PBE gives Ba2SnTiO6 [Fm-3m, no. 225] a lowest optical phonon at the zone centre (negative if imaginary) of 115.0 cm⁻¹, a mean electronic relative permittivity of 5.334, a long-wavelength refractive index (mean over directions) of 2.309 and a birefringence (extraordinary less ordinary index) of 0.000.

SevenNet-0 (machine-learned potential) gives Cd3Zn5S5Se3 [Cm, no. 8] a lowest optical phonon at the zone centre (negative if imaginary) of 35.83 cm⁻¹.

PBEsol+D3(BJ) gives 2H-SnS2 [P-3m1] (+3% biaxial strain in the (0001) plane, other dimensions held) a lowest optical phonon at the zone centre (negative if imaginary) of 195.2 cm⁻¹.

WC predicts that RhCd2 [P4/mmm] has a lowest optical phonon at the zone centre (negative if imaginary) of 82.02 cm⁻¹.